Computed values

PET-MAD-S 1.6 (machine-learned potential) run on Ir2YP2 in P4/nmm, #129 (remark: without LO-TO splitting) finished: highest Γ-point phonon frequency = 399 cm^-1
r2SCAN meta-GGA run on Ta2BaNaO6 in C2/m, #12, N incorporated on the O sublattice (site 2 of 2), sublattice concentration 1/18 finished: density of electronic states g(E) within roughly 0.4 eV on either side of the Fermi level = 0.150 states/eV per atom
GGA-PBEsol run on Y2GaTe in R-3m finished: bulk elastic modulus = 65 GPa
PET-MAD-S 1.6 (machine-learned potential) run on Sn2Nb in Fddd, #70 finished: polycrystalline shear modulus in the Voigt-Reuss-Hill approximation = 48.88 GPa, VRH Young's modulus = 124.3 GPa, Poisson's ratio (Voigt–Reuss–Hill average) = 0.272, longitudinal sound speed in the polycrystalline material = 4.376 km/s, speed of sound (shear waves, polycrystal) = 2.449 km/s, elastic-constant Debye temperature TD = 287.8 K
r2SCAN+SOC run on PdHf2Si2 in Immm, #71, Al incorporated on the Si sublattice, sublattice concentration 1/16 finished: density of electronic states g(E) within roughly 0.4 eV on either side of the Fermi level = 0.508 states/eV per atom
r2SCAN meta-GGA run on L10 RhV (110) surface, 21.0-Å-thick slab finished: density of electronic states g(E) within roughly 0.2 eV on either side of the Fermi level = 1.049 states/eV per atom
r2SCAN+rVV10 run on CsLiCu2Br4 in I222, neutral Cu vacancy, 32-atom cell (remark: doubtful) finished: total magnetic moment per cell = 1 μB
HSE06 hybrid DFT run on Au2CaSr2 in P4/mbm, #127, Ta incorporated on the Ca sublattice, sublattice concentration 1/6 finished: density of electronic states g(E) within roughly 0.4 eV on either side of the Fermi level = 0.545 states/eV per atom
PET-MAD-S 1.6 (machine-learned potential) run on Zn2AgPt2 in P4/mbm, #127 finished: enthalpy of formation = -0.42 eV per atom
HSE06 hybrid DFT run on AgKF6 (11-20) surface in R-3m, #166, 7.7-Å-thick slab finished: calculated lowest direct bandgap = 3.782 eV
OFR2 run on SnTaSe2 in P-6m2, #187, Bi incorporated on the Sn sublattice, sublattice concentration 1/9 finished: density of electronic states g(E) within roughly 0.4 eV on either side of the Fermi level = 0.384 states/eV per atom
SCAN run on BiLaO3 in R-3, #148 (remark: doubtful: it includes the strain energy of another functional's geometry) finished: enthalpy of formation = -2.49 eV per atom
HSEsol run on CuPtSb in F-43m, (110) surface, 6.4 Å film (remark: doubtful) finished: work function φ = 4.86 eV
HISS run on NiRu4Y5 (110) surface in P4/mmm, #123, 7.1-Å-thick slab finished: calculated band gap = 0.00 eV
OFR2 run on In3Pd4CaSr2 in P-4m2, #115, neutral In monovacancy (5-fold site), supercell size: 30 atoms finished: density of electronic states g(E) within roughly 0.4 eV on either side of the Fermi level = 0.519 states/eV per atom
GGA-PBEsol run on HgPo (10-10) surface in P3121, #152, 9.3-Å-thick slab finished: mean nearest-neighbor separation = 2.857 Å, film thickness measured between the outermost atomic centers = 8.191 Å, minimum nearest-neighbour distance = 2.790 Å
BEEF-vdW run on AuPt2Ni2Sc in Imm2, #44 finished: density of electronic states g(E) within roughly 0.4 eV on either side of the Fermi level = 0.845 states/eV per atom
r2SCAN meta-GGA run on Pt2BaP in I41/amd, #141, C incorporated on the P sublattice, sublattice concentration 1/8 finished: density of electronic states g(E) within roughly 0.4 eV on either side of the Fermi level = 0.324 states/eV per atom
vdW-DF-cx run on RuTi2 (010) surface in Cmcm, #63, 13.2-Å-thick slab finished: density of electronic states g(E) within roughly 0.2 eV on either side of the Fermi level = 1.129 states/eV per atom
DFT-LDA run on InCsBr3 (010) surface in P-1, #2, 15.0-Å-thick slab finished: ionization potential = 6.01 eV
GGA-PBEsol run on FeCo3Pd2 in P-3m1, (10-10) surface, 9.0 Å film finished: magnetic moment = 1.45 μB per atom
DFT-LDA run on pilsenite (Bi4Te3) in R-3m, #166, Pb incorporated on the Bi sublattice (6-fold site), sublattice concentration 1/16 finished: calculated energy of the lowest unoccupied state relative to the highest occupied state = 0.000 eV
RS-DDH run on SnGeSi2O8 in P2, #3, neutral O monovacancy (site 1 of 4), supercell size: 24 atoms finished: calculated largest spacing between adjacent energy levels near the Fermi level = 4.551 eV, calculated energy of the lowest unoccupied state relative to the highest occupied state = 4.551 eV
r2SCAN meta-GGA run on CsMnInCl6 in P312 finished: enthalpy of formation = -1.72 eV per atom